Relaxed structures from a DFT study of Zn(C2H5)2 adsorbed on Ir(111) precovered with 3.1 acac per nm²

They can include metastable forms and reference structures, such as a clean host or a free molecule. Learned potentials proposed many of the starting structures, and made any amorphous part.

A slab (C29H45Ir150O10Zn), relaxed in rev-vdW-DF2 with the first 100 atoms held:
235
Lattice="13.643 0 0 -6.8215 11.8152 0 0 0 32.5" pbc="T T F"
Ir 1.364 0.788 6
Ir 4.093 0.788 6
Ir 6.821 0.788 6
Ir 9.55 0.788 6
Ir 12.279 0.788 6
Ir 0 3.151 6
Ir 2.729 3.151 6
Ir 5.457 3.151 6
Ir 8.186 3.151 6
Ir 10.914 3.151 6
Ir -1.364 5.514 6
Ir 1.364 5.514 6
Ir 4.093 5.514 6
Ir 6.822 5.514 6
Ir 9.55 5.514 6
Ir -2.729 7.877 6
Ir 0 7.877 6
Ir 2.729 7.877 6
Ir 5.457 7.877 6
Ir 8.186 7.877 6
Ir -4.093 10.24 6
Ir -1.364 10.24 6
Ir 1.364 10.24 6
Ir 4.093 10.24 6
Ir 6.822 10.24 6
Ir 0 0 8.228
Ir 2.729 0 8.228
Ir 5.457 0 8.228
Ir 8.186 0 8.228
Ir 10.914 0 8.228
Ir -1.364 2.363 8.228
Ir 1.364 2.363 8.228
Ir 4.093 2.363 8.228
Ir 6.822 2.363 8.228
Ir 9.55 2.363 8.228
Ir -2.729 4.726 8.228
Ir 0 4.726 8.228
Ir 2.729 4.726 8.228
Ir 5.457 4.726 8.228
Ir 8.186 4.726 8.228
Ir -4.093 7.089 8.228
Ir -1.364 7.089 8.228
Ir 1.364 7.089 8.228
Ir 4.093 7.089 8.228
Ir 6.821 7.089 8.228
Ir -5.457 9.452 8.228
Ir -2.729 9.452 8.228
Ir 0 9.452 8.228
Ir 2.729 9.452 8.228
Ir 5.457 9.452 8.228
Ir 0 1.575 10.456
Ir 2.729 1.575 10.456
Ir 5.457 1.575 10.456
Ir 8.186 1.575 10.456
Ir 10.914 1.575 10.456
Ir -1.364 3.938 10.456
Ir 1.364 3.938 10.456
Ir 4.093 3.938 10.456
Ir 6.822 3.938 10.456
Ir 9.55 3.938 10.456
Ir -2.729 6.301 10.456
Ir 0 6.301 10.456
Ir 2.729 6.301 10.456
Ir 5.457 6.301 10.456
Ir 8.186 6.301 10.456
Ir -4.093 8.665 10.456
Ir -1.364 8.665 10.456
Ir 1.364 8.665 10.456
Ir 4.093 8.665 10.456
Ir 6.821 8.665 10.456
Ir -5.457 11.027 10.456
Ir -2.729 11.027 10.456
Ir 0 11.027 10.456
Ir 2.729 11.027 10.456
Ir 5.457 11.027 10.456
Ir 1.364 0.788 12.684
Ir 4.093 0.788 12.684
Ir 6.821 0.788 12.684
Ir 9.55 0.788 12.684
Ir 12.279 0.788 12.684
Ir 0 3.151 12.684
Ir 2.729 3.151 12.684
Ir 5.457 3.151 12.684
Ir 8.186 3.151 12.684
Ir 10.914 3.151 12.684
Ir -1.364 5.514 12.684
Ir 1.364 5.514 12.684
Ir 4.093 5.514 12.684
Ir 6.822 5.514 12.684
Ir 9.55 5.514 12.684
Ir -2.729 7.877 12.684
Ir 0 7.877 12.684
Ir 2.729 7.877 12.684
Ir 5.457 7.877 12.684
Ir 8.186 7.877 12.684
Ir -4.093 10.24 12.684
Ir -1.364 10.24 12.684
Ir 1.364 10.24 12.684
Ir 4.093 10.24 12.684
Ir 6.822 10.24 12.684
Ir 5.46 0.018 14.896
Ir 8.196 0.011 14.903
Ir 10.904 0.008 14.926
Ir 1.343 2.354 14.883
Ir 4.096 2.372 14.906
Ir 6.816 2.374 14.928
Ir 9.552 2.358 14.907
Ir 12.275 2.355 14.905
Ir -2.719 4.745 14.914
Ir 0.009 4.739 14.894
Ir 2.729 4.726 14.91
Ir 5.453 4.723 14.905
Ir 8.176 4.725 14.892
Ir -4.085 7.103 14.909
Ir -1.362 7.089 14.931
Ir 1.36 7.088 14.896
Ir 4.067 7.087 14.927
Ir 6.817 7.123 14.914
Ir -2.732 9.442 14.903
Ir -0.014 9.445 14.898
Ir 5.43 9.44 14.941
Ir 2.723 9.466 14.922
Ir 8.175 9.462 14.946
Ir -4.113 11.807 14.886
Ir 6.809 11.809 14.9
Ir 2.726 1.573 17.033
Ir 8.177 6.283 17.048
Ir -0.019 11.015 17.038
Ir -2.709 11.053 17.042
Ir 5.46 1.544 17.128
Ir 8.193 1.58 17.135
Ir 10.943 1.604 17.098
Ir -1.327 3.928 17.072
Ir 1.345 3.882 17.055
Ir 6.858 3.955 17.111
Ir 9.561 3.974 17.054
Ir 2.744 6.215 17.094
Ir -2.699 6.267 17.145
Ir 5.479 6.317 17.053
Ir -4.086 8.648 17.141
Ir 4.054 8.63 17.135
Ir -1.35 8.665 17.1
Ir 1.346 8.68 17.098
Ir 6.811 8.656 17.147
Ir 2.725 11.039 17.117
Ir 5.449 11.023 17.093
Ir -5.389 11.053 17.098
Ir 0.01 1.531 17.236
Ir 4.101 3.911 17.157
Ir 0.052 6.297 17.204
C 0.133 0.459 19.149
O 2.234 6.013 19.065
C 1.02 6.687 19.133
C 1.333 8.211 19.131
C 5.785 11.243 19.14
O -5.501 11.555 19.088
C 8.364 1.532 19.297
O 5.24 1.577 19.277
O 10.76 1.803 19.252
C 4.239 3.767 19.297
O 6.614 4.211 19.274
O -3.009 6.329 19.293
C -3.932 8.559 19.284
O 3.739 8.591 19.257
O -1.549 8.922 19.254
O 6.653 8.966 19.26
O 2.441 11.112 19.285
C 5.43 4.624 19.525
C 9.616 2.268 19.558
H 0.525 8.745 19.648
C -2.711 9.348 19.556
H 4.899 11.663 19.641
C 8.425 0.134 19.732
H 7.51 2.059 19.729
H 3.348 4.225 19.748
H -4.8 9.049 19.736
C 4.503 2.425 19.838
C -3.772 7.187 19.8
C 2.626 8.467 19.821
C 6.202 9.991 19.825
H 0.961 2.196 20.122
H -0.042 5.097 20.128
H 6 6.639 20.054
H 8.664 4.084 20.187
H 4.245 6.276 20.214
H -2.008 11.255 20.217
C 0.145 1.476 20.281
H -0.808 2.023 20.311
H 10.464 4.074 20.34
C 5.259 5.878 20.335
C 0.157 6.171 20.27
H -0.799 6.707 20.303
H -3.795 11.053 20.293
C 9.547 3.48 20.436
C -2.824 10.557 20.432
H 0.24 10.559 20.645
H 8.13 6.476 20.779
C 0.737 11.512 20.881
H 6.805 0.454 21.125
H 2.914 1.722 21.056
C 9.138 6.827 21.063
C 3.947 2.089 21.19
H 0.683 6.307 21.234
H 0.305 0.964 21.253
C 2.64 8.465 21.326
C 6.172 9.951 21.328
H 5.408 5.609 21.402
H 9.43 3.139 21.482
H -2.744 10.224 21.487
H 9.649 6.014 21.592
H 4.531 1.294 21.672
H 2.76 7.42 21.66
H 9.014 7.701 21.718
H 1.692 8.834 21.738
H 6.185 8.916 21.694
H 3.483 9.05 21.714
H 5.304 10.496 21.721
H 7.076 10.47 21.696
H 3.895 2.978 21.833
H 1.383 11.353 21.763
H 11.066 1.152 21.911
H 1.461 3.985 21.984
C 10.961 1.133 23.007
C 1.299 3.826 23.063
H 9.918 0.843 23.233
Zn -0.51 3.137 23.29
H 10.627 3.264 23.327
H 11.605 0.321 23.379
H 1.995 3.023 23.363
C 11.332 2.479 23.649
H 0.945 5.938 23.563
H 2.648 5.46 23.663
C 1.615 5.111 23.844
H 11.222 2.415 24.746
H 1.512 4.969 24.931

A slab (C29H45Ir150O10Zn), relaxed in rev-vdW-DF2 with the first 100 atoms held:
235
Lattice="13.643 0 0 -6.8215 11.8152 0 0 0 32.5" pbc="T T F"
Ir 1.364 0.788 6
Ir 4.093 0.788 6
Ir 6.821 0.788 6
Ir 9.55 0.788 6
Ir 12.279 0.788 6
Ir 0 3.151 6
Ir 2.729 3.151 6
Ir 5.457 3.151 6
Ir 8.186 3.151 6
Ir 10.914 3.151 6
Ir -1.364 5.514 6
Ir 1.364 5.514 6
Ir 4.093 5.514 6
Ir 6.822 5.514 6
Ir 9.55 5.514 6
Ir -2.729 7.877 6
Ir 0 7.877 6
Ir 2.729 7.877 6
Ir 5.457 7.877 6
Ir 8.186 7.877 6
Ir -4.093 10.24 6
Ir -1.364 10.24 6
Ir 1.364 10.24 6
Ir 4.093 10.24 6
Ir 6.822 10.24 6
Ir 0 0 8.228
Ir 2.729 0 8.228
Ir 5.457 0 8.228
Ir 8.186 0 8.228
Ir 10.914 0 8.228
Ir -1.364 2.363 8.228
Ir 1.364 2.363 8.228
Ir 4.093 2.363 8.228
Ir 6.822 2.363 8.228
Ir 9.55 2.363 8.228
Ir -2.729 4.726 8.228
Ir 0 4.726 8.228
Ir 2.729 4.726 8.228
Ir 5.457 4.726 8.228
Ir 8.186 4.726 8.228
Ir -4.093 7.089 8.228
Ir -1.364 7.089 8.228
Ir 1.364 7.089 8.228
Ir 4.093 7.089 8.228
Ir 6.821 7.089 8.228
Ir -5.457 9.452 8.228
Ir -2.729 9.452 8.228
Ir 0 9.452 8.228
Ir 2.729 9.452 8.228
Ir 5.457 9.452 8.228
Ir 0 1.575 10.456
Ir 2.729 1.575 10.456
Ir 5.457 1.575 10.456
Ir 8.186 1.575 10.456
Ir 10.914 1.575 10.456
Ir -1.364 3.938 10.456
Ir 1.364 3.938 10.456
Ir 4.093 3.938 10.456
Ir 6.822 3.938 10.456
Ir 9.55 3.938 10.456
Ir -2.729 6.301 10.456
Ir 0 6.301 10.456
Ir 2.729 6.301 10.456
Ir 5.457 6.301 10.456
Ir 8.186 6.301 10.456
Ir -4.093 8.665 10.456
Ir -1.364 8.665 10.456
Ir 1.364 8.665 10.456
Ir 4.093 8.665 10.456
Ir 6.821 8.665 10.456
Ir -5.457 11.027 10.456
Ir -2.729 11.027 10.456
Ir 0 11.027 10.456
Ir 2.729 11.027 10.456
Ir 5.457 11.027 10.456
Ir 1.364 0.788 12.684
Ir 4.093 0.788 12.684
Ir 6.821 0.788 12.684
Ir 9.55 0.788 12.684
Ir 12.279 0.788 12.684
Ir 0 3.151 12.684
Ir 2.729 3.151 12.684
Ir 5.457 3.151 12.684
Ir 8.186 3.151 12.684
Ir 10.914 3.151 12.684
Ir -1.364 5.514 12.684
Ir 1.364 5.514 12.684
Ir 4.093 5.514 12.684
Ir 6.822 5.514 12.684
Ir 9.55 5.514 12.684
Ir -2.729 7.877 12.684
Ir 0 7.877 12.684
Ir 2.729 7.877 12.684
Ir 5.457 7.877 12.684
Ir 8.186 7.877 12.684
Ir -4.093 10.24 12.684
Ir -1.364 10.24 12.684
Ir 1.364 10.24 12.684
Ir 4.093 10.24 12.684
Ir 6.822 10.24 12.684
Ir -0.005 0.019 14.898
Ir 10.923 0.018 14.912
Ir 4.083 2.35 14.949
Ir -1.356 2.389 14.944
Ir 6.805 2.359 14.935
Ir 9.56 2.356 14.913
Ir -2.722 4.723 14.898
Ir 0.01 4.728 14.943
Ir 2.739 4.725 14.945
Ir 5.447 4.721 14.946
Ir 8.171 4.727 14.905
Ir -1.366 7.092 14.887
Ir 1.369 7.08 14.906
Ir 4.101 7.081 14.92
Ir 6.813 7.08 14.89
Ir 9.539 7.089 14.887
Ir -0.019 9.443 14.888
Ir -5.459 9.463 14.89
Ir -2.716 9.452 14.894
Ir 2.732 9.451 14.871
Ir 5.456 9.468 14.868
Ir -4.102 11.806 14.941
Ir -1.368 11.807 14.909
Ir 1.364 11.813 14.905
Ir 1.369 2.373 14.956
Ir 9.531 3.919 17.041
Ir -4.09 8.666 17.027
Ir 1.382 8.7 17.03
Ir 6.802 8.659 17.026
Ir 2.703 1.546 17.115
Ir 5.474 1.549 17.127
Ir 8.189 1.537 17.102
Ir -0.027 1.589 17.134
Ir 10.892 1.586 17.132
Ir 4.077 3.934 17.133
Ir 6.846 3.93 17.113
Ir -1.379 3.978 17.138
Ir -2.756 6.311 17.056
Ir 0.031 6.343 17.051
Ir 8.208 6.31 17.088
Ir 2.757 6.354 17.113
Ir 4.104 8.694 17.053
Ir -5.482 10.963 17.077
Ir 0.019 10.988 17.086
Ir 2.737 11.011 17.091
Ir 1.378 3.968 17.21
Ir 5.484 6.318 17.194
Ir -2.711 10.993 17.156
Ir 5.47 11.006 17.17
Ir -1.369 8.633 17.262
O -0.115 6.757 19.024
O -6.021 10.777 19.048
C -2.508 6.582 19.109
C 6.347 11.32 19.103
C -0.33 1.068 19.161
O 2.562 1.273 19.227
O 5.528 1.298 19.236
O 3.952 3.732 19.234
O 6.742 3.988 19.198
O 2.578 6.447 19.212
O 8.151 6.653 19.181
C -1.266 7.505 19.157
O 11.029 1.718 19.251
C 1.595 4.239 19.343
O -1.628 4.34 19.309
C 5.787 6.215 19.314
C -2.78 11.205 19.263
Zn 8.709 0.167 19.374
H -3.367 7.106 19.545
H 0.576 1.319 19.724
C 7.034 6.943 19.709
H 3.064 9.634 19.67
C 2.916 0.205 19.8
C 5.159 0.23 19.795
C 12.149 1.631 19.816
C -2.318 5.289 19.772
C 1.845 5.645 19.841
H 1.327 9.549 19.828
H -2.781 10.236 19.768
C 2.871 3.656 19.874
H 0.74 3.821 19.894
C 6.143 4.86 19.86
H 4.927 6.628 19.862
H 5.359 9.624 19.986
H 8.992 2.556 20.173
C 2.214 10.094 20.193
C 5.536 10.682 20.215
H 4.556 11.163 20.315
C -1.222 8.318 20.442
H -0.458 9.101 20.399
H 7.329 2.061 20.474
C 8.371 1.765 20.614
H 7.532 8.81 20.589
H -2.201 8.768 20.652
C 7.106 7.845 20.906
H 9.829 4.362 20.977
H -0.037 11.387 21.009
C 10.663 5.074 21.111
C -1.075 11.731 21.142
C 1.456 6.051 21.236
H 1.254 7.127 21.244
H -4.592 10.602 21.243
H 6.075 10.754 21.181
C -4.436 11.687 21.169
C 12.25 2.008 21.265
C 2.944 3.143 21.287
C 6.016 4.613 21.34
H -0.988 7.644 21.288
H 1.438 0.386 21.367
H 3.764 2.421 21.381
H -0.629 2.795 21.376
H 6.129 8.008 21.376
H 5.9 3.541 21.535
H -3.376 6.012 21.518
H 1.994 2.684 21.585
H 0.576 5.495 21.586
H 7.797 7.398 21.643
H 11.293 2.367 21.653
C 2.373 9.991 21.705
H -1.637 10.953 21.671
H 5.802 0.829 21.755
H -2.275 4.625 21.824
H 6.946 4.943 21.837
H 5.184 5.184 21.773
H 3.113 0.16 21.947
H 12.586 1.139 21.853
H 2.288 5.862 21.937
H 3.145 3.971 21.986
H 2.552 8.942 22.015
C 8.708 1.537 22.084
H 3.228 10.576 22.079
H 9.709 1.108 22.239
H 1.484 10.338 22.256
H 8.003 0.85 22.577
H 8.677 2.485 22.661

A slab (C29H45Ir150O10Zn), relaxed in rev-vdW-DF2 with the first 100 atoms held:
235
Lattice="13.643 0 0 -6.8215 11.8152 0 0 0 32.5" pbc="T T F"
Ir 1.364 0.788 6
Ir 4.093 0.788 6
Ir 6.821 0.788 6
Ir 9.55 0.788 6
Ir 12.279 0.788 6
Ir 0 3.151 6
Ir 2.729 3.151 6
Ir 5.457 3.151 6
Ir 8.186 3.151 6
Ir 10.914 3.151 6
Ir -1.364 5.514 6
Ir 1.364 5.514 6
Ir 4.093 5.514 6
Ir 6.822 5.514 6
Ir 9.55 5.514 6
Ir -2.729 7.877 6
Ir 0 7.877 6
Ir 2.729 7.877 6
Ir 5.457 7.877 6
Ir 8.186 7.877 6
Ir -4.093 10.24 6
Ir -1.364 10.24 6
Ir 1.364 10.24 6
Ir 4.093 10.24 6
Ir 6.822 10.24 6
Ir 0 0 8.228
Ir 2.729 0 8.228
Ir 5.457 0 8.228
Ir 8.186 0 8.228
Ir 10.914 0 8.228
Ir -1.364 2.363 8.228
Ir 1.364 2.363 8.228
Ir 4.093 2.363 8.228
Ir 6.822 2.363 8.228
Ir 9.55 2.363 8.228
Ir -2.729 4.726 8.228
Ir 0 4.726 8.228
Ir 2.729 4.726 8.228
Ir 5.457 4.726 8.228
Ir 8.186 4.726 8.228
Ir -4.093 7.089 8.228
Ir -1.364 7.089 8.228
Ir 1.364 7.089 8.228
Ir 4.093 7.089 8.228
Ir 6.821 7.089 8.228
Ir -5.457 9.452 8.228
Ir -2.729 9.452 8.228
Ir 0 9.452 8.228
Ir 2.729 9.452 8.228
Ir 5.457 9.452 8.228
Ir 0 1.575 10.456
Ir 2.729 1.575 10.456
Ir 5.457 1.575 10.456
Ir 8.186 1.575 10.456
Ir 10.914 1.575 10.456
Ir -1.364 3.938 10.456
Ir 1.364 3.938 10.456
Ir 4.093 3.938 10.456
Ir 6.822 3.938 10.456
Ir 9.55 3.938 10.456
Ir -2.729 6.301 10.456
Ir 0 6.301 10.456
Ir 2.729 6.301 10.456
Ir 5.457 6.301 10.456
Ir 8.186 6.301 10.456
Ir -4.093 8.665 10.456
Ir -1.364 8.665 10.456
Ir 1.364 8.665 10.456
Ir 4.093 8.665 10.456
Ir 6.821 8.665 10.456
Ir -5.457 11.027 10.456
Ir -2.729 11.027 10.456
Ir 0 11.027 10.456
Ir 2.729 11.027 10.456
Ir 5.457 11.027 10.456
Ir 1.364 0.788 12.684
Ir 4.093 0.788 12.684
Ir 6.821 0.788 12.684
Ir 9.55 0.788 12.684
Ir 12.279 0.788 12.684
Ir 0 3.151 12.684
Ir 2.729 3.151 12.684
Ir 5.457 3.151 12.684
Ir 8.186 3.151 12.684
Ir 10.914 3.151 12.684
Ir -1.364 5.514 12.684
Ir 1.364 5.514 12.684
Ir 4.093 5.514 12.684
Ir 6.822 5.514 12.684
Ir 9.55 5.514 12.684
Ir -2.729 7.877 12.684
Ir 0 7.877 12.684
Ir 2.729 7.877 12.684
Ir 5.457 7.877 12.684
Ir 8.186 7.877 12.684
Ir -4.093 10.24 12.684
Ir -1.364 10.24 12.684
Ir 1.364 10.24 12.684
Ir 4.093 10.24 12.684
Ir 6.822 10.24 12.684
Ir 5.46 0.019 14.897
Ir 8.196 0.011 14.902
Ir 10.903 0.007 14.925
Ir 1.343 2.354 14.883
Ir 4.096 2.372 14.905
Ir 6.817 2.374 14.927
Ir 9.551 2.358 14.907
Ir 12.274 2.355 14.905
Ir -2.719 4.744 14.914
Ir 0.008 4.739 14.894
Ir 2.728 4.727 14.909
Ir 5.454 4.724 14.905
Ir 8.178 4.726 14.892
Ir -4.084 7.103 14.91
Ir -1.363 7.089 14.932
Ir 1.36 7.088 14.896
Ir 4.068 7.088 14.927
Ir 6.818 7.124 14.915
Ir -2.732 9.442 14.904
Ir -0.015 9.445 14.899
Ir 5.431 9.44 14.94
Ir 2.722 9.466 14.922
Ir 8.176 9.463 14.948
Ir -4.113 11.807 14.886
Ir 6.809 11.809 14.9
Ir 2.726 1.574 17.033
Ir 8.178 6.283 17.049
Ir -0.019 11.016 17.039
Ir -2.709 11.055 17.043
Ir 5.461 1.546 17.129
Ir 8.192 1.58 17.135
Ir 10.941 1.604 17.097
Ir -1.327 3.928 17.072
Ir 1.345 3.883 17.055
Ir 4.102 3.914 17.148
Ir 6.859 3.954 17.11
Ir 9.56 3.973 17.056
Ir 2.745 6.216 17.092
Ir -2.698 6.266 17.145
Ir 5.48 6.317 17.054
Ir -4.085 8.648 17.146
Ir 4.055 8.63 17.135
Ir -1.35 8.665 17.101
Ir 1.346 8.68 17.098
Ir 6.812 8.657 17.149
Ir 2.725 11.039 17.115
Ir 5.448 11.022 17.088
Ir -5.388 11.053 17.102
Ir 0.01 1.531 17.231
Ir 0.053 6.296 17.206
C 0.12 0.46 19.144
O 2.244 6.02 19.063
C 1.026 6.686 19.136
C 1.332 8.212 19.13
C 5.775 11.241 19.135
O -5.509 11.564 19.093
O 10.765 1.806 19.241
C 8.371 1.547 19.297
O 5.227 1.602 19.287
C 4.251 3.803 19.295
O 6.634 4.207 19.279
O -3.001 6.313 19.29
C -3.933 8.538 19.288
O 3.737 8.596 19.257
O -1.551 8.919 19.254
O 6.651 8.97 19.265
O 2.435 11.119 19.285
C 5.457 4.635 19.53
C 9.629 2.261 19.584
H 0.521 8.742 19.647
C -2.716 9.336 19.559
H 4.889 11.663 19.632
C 8.411 0.141 19.717
H 7.517 2.076 19.728
H 3.365 4.28 19.733
H -4.802 9.021 19.746
C 4.463 2.448 19.817
C -3.755 7.171 19.81
C 2.624 8.473 19.82
C 6.188 9.992 19.825
H 0.916 2.207 20.137
H -0.021 5.088 20.132
H 6.06 6.638 20.066
H 4.298 6.308 20.219
H -2.043 11.264 20.198
C 0.1 1.481 20.268
H -0.855 2.02 20.277
C 5.304 5.89 20.343
C 0.173 6.162 20.275
H -0.786 6.692 20.317
H -3.822 11.015 20.31
H 8.657 3.99 20.407
H 10.46 4.081 20.351
C -2.837 10.546 20.433
C 9.593 3.429 20.523
H 0.235 10.545 20.615
H 8.191 6.426 20.839
C 0.69 11.519 20.841
H 2.867 1.529 20.861
H 6.726 0.443 21.032
C 3.799 2.067 21.11
C 9.192 6.816 21.094
H 0.229 0.964 21.245
H 0.702 6.295 21.239
C 2.634 8.476 21.325
C 6.141 9.955 21.327
H 5.443 5.618 21.41
H -2.727 10.219 21.487
H 9.636 3.04 21.56
H 9.74 6.031 21.629
H 4.432 1.379 21.686
H 3.541 2.952 21.709
H 2.737 7.429 21.662
H 9.054 7.699 21.734
H 1.691 8.86 21.733
H 6.096 8.92 21.694
H 3.485 9.049 21.713
H 7.07 10.418 21.706
H 5.3 10.545 21.715
H 1.304 11.407 21.753
H -1.201 3.399 22.18
H 1.222 4.152 22.39
H -4.783 11.455 22.673
H -1.094 4.999 22.927
C -0.832 3.935 23.066
C 0.68 3.742 23.261
Zn 1.261 1.893 23.468
C 1.909 0.06 23.686
H -1.407 3.571 23.932
H 4.042 0.489 24.008
H 1.028 4.319 24.135
H -5.706 11.276 24.164
H -3.268 10.689 24.546
C -3.601 11.739 24.475
H 3.121 0.298 25.505

A slab (C29H45Ir150O10Zn), relaxed in rev-vdW-DF2 with the first 100 atoms held:
235
Lattice="13.643 0 0 -6.8215 11.8152 0 0 0 32.5" pbc="T T F"
Ir 1.364 0.788 6
Ir 4.093 0.788 6
Ir 6.822 0.788 6
Ir 9.55 0.788 6
Ir 12.279 0.788 6
Ir 0 3.151 6
Ir 2.729 3.151 6
Ir 5.457 3.151 6
Ir 8.186 3.151 6
Ir 10.914 3.151 6
Ir -1.364 5.514 6
Ir 1.364 5.514 6
Ir 4.093 5.514 6
Ir 6.822 5.514 6
Ir 9.55 5.514 6
Ir -2.729 7.877 6
Ir 0 7.877 6
Ir 2.729 7.877 6
Ir 5.457 7.877 6
Ir 8.186 7.877 6
Ir -4.093 10.24 6
Ir -1.364 10.24 6
Ir 1.364 10.24 6
Ir 4.093 10.24 6
Ir 6.822 10.24 6
Ir 0 0 8.228
Ir 2.729 0 8.228
Ir 5.457 0 8.228
Ir 8.186 0 8.228
Ir 10.914 0 8.228
Ir -1.364 2.363 8.228
Ir 1.364 2.363 8.228
Ir 4.093 2.363 8.228
Ir 6.822 2.363 8.228
Ir 9.55 2.363 8.228
Ir -2.729 4.726 8.228
Ir 0 4.726 8.228
Ir 2.729 4.726 8.228
Ir 5.457 4.726 8.228
Ir 8.186 4.726 8.228
Ir -4.093 7.089 8.228
Ir -1.364 7.089 8.228
Ir 1.364 7.089 8.228
Ir 4.093 7.089 8.228
Ir 6.822 7.089 8.228
Ir -5.457 9.452 8.228
Ir -2.729 9.452 8.228
Ir 0 9.452 8.228
Ir 2.729 9.452 8.228
Ir 5.457 9.452 8.228
Ir 0 1.575 10.456
Ir 2.729 1.575 10.456
Ir 5.457 1.575 10.456
Ir 8.186 1.575 10.456
Ir 10.914 1.575 10.456
Ir -1.364 3.938 10.456
Ir 1.364 3.938 10.456
Ir 4.093 3.938 10.456
Ir 6.822 3.938 10.456
Ir 9.55 3.938 10.456
Ir -2.729 6.301 10.456
Ir 0 6.301 10.456
Ir 2.729 6.301 10.456
Ir 5.457 6.301 10.456
Ir 8.186 6.301 10.456
Ir -4.093 8.664 10.456
Ir -1.364 8.664 10.456
Ir 1.364 8.664 10.456
Ir 4.093 8.664 10.456
Ir 6.822 8.664 10.456
Ir -5.457 11.028 10.456
Ir -2.729 11.028 10.456
Ir 0 11.028 10.456
Ir 2.729 11.028 10.456
Ir 5.457 11.028 10.456
Ir 1.364 0.788 12.684
Ir 4.093 0.788 12.684
Ir 6.822 0.788 12.684
Ir 9.55 0.788 12.684
Ir 12.279 0.788 12.684
Ir 0 3.151 12.684
Ir 2.729 3.151 12.684
Ir 5.457 3.151 12.684
Ir 8.186 3.151 12.684
Ir 10.914 3.151 12.684
Ir -1.364 5.514 12.684
Ir 1.364 5.514 12.684
Ir 4.093 5.514 12.684
Ir 6.822 5.514 12.684
Ir 9.55 5.514 12.684
Ir -2.729 7.877 12.684
Ir 0 7.877 12.684
Ir 2.729 7.877 12.684
Ir 5.457 7.877 12.684
Ir 8.186 7.877 12.684
Ir -4.093 10.24 12.684
Ir -1.364 10.24 12.684
Ir 1.364 10.24 12.684
Ir 4.093 10.24 12.684
Ir 6.822 10.24 12.684
Ir 5.46 0.018 14.896
Ir 8.196 0.011 14.903
Ir 10.904 0.008 14.926
Ir 1.343 2.354 14.884
Ir 4.096 2.372 14.906
Ir 6.816 2.374 14.928
Ir 9.552 2.358 14.907
Ir 12.275 2.355 14.905
Ir -2.719 4.745 14.915
Ir 0.009 4.74 14.894
Ir 2.729 4.726 14.91
Ir 5.453 4.723 14.905
Ir 8.177 4.726 14.893
Ir -4.085 7.103 14.909
Ir -1.362 7.089 14.932
Ir 1.36 7.088 14.897
Ir 4.068 7.087 14.928
Ir 6.817 7.124 14.915
Ir -2.732 9.442 14.903
Ir -0.014 9.445 14.899
Ir 5.43 9.44 14.941
Ir 2.723 9.466 14.923
Ir 8.175 9.463 14.946
Ir -4.113 11.807 14.886
Ir 6.809 11.809 14.9
Ir 2.726 1.573 17.033
Ir 8.177 6.283 17.048
Ir -0.019 11.016 17.038
Ir -2.709 11.053 17.042
Ir 5.461 1.544 17.128
Ir 8.193 1.58 17.136
Ir 10.943 1.604 17.099
Ir -1.327 3.928 17.072
Ir 1.345 3.883 17.056
Ir 6.858 3.955 17.111
Ir 9.561 3.974 17.055
Ir 2.744 6.215 17.094
Ir -2.699 6.267 17.145
Ir 5.479 6.317 17.053
Ir -4.086 8.649 17.142
Ir 4.055 8.63 17.136
Ir -1.349 8.665 17.1
Ir 1.346 8.68 17.099
Ir 6.811 8.656 17.147
Ir 2.725 11.039 17.117
Ir 5.449 11.024 17.093
Ir -5.389 11.053 17.098
Ir 0.011 1.531 17.236
Ir 4.101 3.911 17.157
Ir 0.052 6.297 17.204
C 0.134 0.461 19.149
O 2.235 6.013 19.065
C 1.02 6.687 19.134
C 1.334 8.211 19.131
C 5.786 11.245 19.14
O -5.5 11.557 19.088
C 8.364 1.532 19.297
O 5.241 1.576 19.277
O 10.76 1.805 19.252
C 4.239 3.766 19.298
O 6.614 4.21 19.274
O -3.008 6.33 19.294
C -3.931 8.56 19.284
O 3.739 8.591 19.257
O -1.547 8.924 19.254
O 6.654 8.968 19.262
O 2.441 11.113 19.285
C 5.43 4.623 19.525
C 9.616 2.269 19.559
H 0.525 8.745 19.648
C -2.71 9.35 19.556
H 4.9 11.665 19.641
C 8.427 0.135 19.734
H 7.51 2.059 19.73
H 3.348 4.223 19.75
H -4.798 9.05 19.737
C 4.504 2.424 19.839
C -3.769 7.189 19.802
C 2.627 8.467 19.822
C 6.203 9.993 19.826
H 0.962 2.198 20.121
H -0.04 5.097 20.129
H 6 6.638 20.052
H 8.663 4.084 20.19
H 4.245 6.276 20.212
H -2.005 11.256 20.217
C 0.146 1.479 20.28
H -0.807 2.027 20.31
H 10.463 4.075 20.342
C 5.259 5.878 20.334
C 0.159 6.17 20.271
H -0.797 6.707 20.306
H -3.793 11.055 20.292
C 9.546 3.48 20.438
C -2.822 10.559 20.432
H 0.243 10.562 20.652
H 8.133 6.493 20.792
C 0.742 11.514 20.887
H 6.813 0.457 21.135
H 2.917 1.719 21.058
C 9.146 6.833 21.069
C 3.949 2.087 21.191
H 0.686 6.306 21.235
H 0.305 0.967 21.254
C 2.641 8.463 21.327
C 6.174 9.956 21.329
H 5.407 5.61 21.401
H 9.431 3.138 21.484
H -2.743 10.225 21.487
H 9.653 6.013 21.593
H 4.534 1.293 21.672
H 2.761 7.417 21.66
H 9.035 7.706 21.727
H 1.694 8.832 21.739
H 6.187 8.921 21.697
H 3.485 9.047 21.714
H 5.306 10.501 21.722
H 7.078 10.475 21.696
H 3.897 2.977 21.834
H 1.392 11.352 21.765
H 11.086 1.164 21.923
H 1.489 3.999 22.002
C 10.975 1.156 23.018
C 1.32 3.842 23.08
H 9.931 0.87 23.241
Zn -0.493 3.158 23.297
H 10.644 3.291 23.314
H 11.615 0.346 23.401
H 2.011 3.037 23.385
C 11.345 2.507 23.649
H 0.969 5.955 23.576
H 2.669 5.472 23.688
C 1.634 5.126 23.862
H 11.227 2.455 24.745
H 1.523 4.985 24.948
